DFT results

Ba2La4Sb3O2 (I4/mmm), (101) face, thickness t = 4.8 Å
functional: r²SCAN
mean distance to the closest neighbouring atom: 2.728 angstrom
film thickness (nucleus to nucleus): 4.101 angstrom
minimum nearest-neighbour distance: 2.186 angstrom

CrRu5Si4 (chromium ruthenium silicide) (P4/mmm), (101) face, thickness t = 8.5 Å
functional: r²SCAN
remark: not the ground state; doubtful
mean distance to the closest neighbouring atom: 2.419 angstrom
film thickness (nucleus to nucleus): 7.753 angstrom
minimum nearest-neighbour distance: 2.346 angstrom

Sc5SnTe5 (C2/m), (100) surface, 12.2 Å film
functional: r²SCAN
mean distance to the closest neighbouring atom: 2.860 angstrom
film thickness (nucleus to nucleus): 10.81 angstrom
minimum nearest-neighbour distance: 2.769 angstrom

Cd5S3Te2 (R3m), (11-20) face, thickness t = 6.4 Å
functional: HSE06
mean distance to the closest neighbouring atom: 2.581 angstrom
film thickness (nucleus to nucleus): 5.163 angstrom
minimum nearest-neighbour distance: 2.465 angstrom